Calculated properties

Within GAM, a (0 0 1) slab of Ta3Zn2N (P4132, No. 213) (5.2 Å film) is found to have a work function φ of 3.78 eV. CuIrS2 (R-3m, No. 166) was studied in r2SCAN meta-GGA, where its cell volume per atom equals 18.4 Å³/atom. Within r2SCAN meta-GGA, the S_O defect (site 2 of 3) in Ba2Sc2O5 (Pbam, No. 55) (1 in 20) is found to have a calculated largest energy gap near the Fermi level of 2.768 eV and a calculated gap between the highest occupied and lowest unoccupied levels of 2.768 eV. Within r2SCAN meta-GGA, a (0 1 0) slab of dithallium triselenide (C2/c, No. 15) (9.4 Å film) is found to have an IP of 4.71 eV. Within r2SCAN meta-GGA, the Pd_Rh defect in SrRhAuGa2 (Cmme, No. 67) (1 in 6) is found to have an a-axis lattice constant of 6.191 Å, a unit-cell parameter b of 6.205 Å, a c of 10.51 Å, an average distance from the impurity site to the 4 nearest atoms of 2.524 Å and a ΔV/V (per-atom volumes) of 0.256 %. Within SevenNet-0 (machine-learned potential), Ti7FeCo5 (Cm, No. 8) is found to have a cell volume per atom of 13.5 Å³/atom. Within DFT (PBEsol), NiTi (P21/m, No. 11) (remark: doubtful: it relaxed to a cell whose proportions differ from the given one's by over 8%) is found to have a formation energy per atom of -0.42 eV/atom. As measured, NiTi (B2, Pm-3m) has a formation enthalpy of -68 kJ/mol, or -0.35 eV/atom. Si substituting for In in Sc3InN4 (I4/mmm) (1 in 4) was studied in DFT (PBEsol) (remark: doubtful), where its cell spin magnetic moment equals 0.330 μ_B and its maximum spin magnetic moment on a single atom equals 0.038 μ_B. PdCuAgAu5 (C2/c, No. 15) was studied in PET-OMAD-S (machine-learned potential), where its formation energy per atom equals -0.05 eV/atom. Within BEEF-vdW, GaGeS3 (P-31m, No. 162) is found to have a strong-absorption edge at α = 10 × 10⁴ cm⁻¹ of 2.173 eV, a power reflection coefficient at 589 nm of 33.41 %, a refractive index at 589 nm of 3.718, an extinction coefficient at 589 nm of 0.277, a refractive index at 193 nm of 2.228 and an extinction coefficient at 193 nm of 1.943. YScAg4 (P4/mmm, No. 123) was studied in r2SCAN meta-GGA, where its formation energy per atom equals -0.30 eV/atom. GdY3Sc4O12 (Pm) was studied in r2SCAN meta-GGA, where its cell volume per atom equals 12.3 Å³/atom.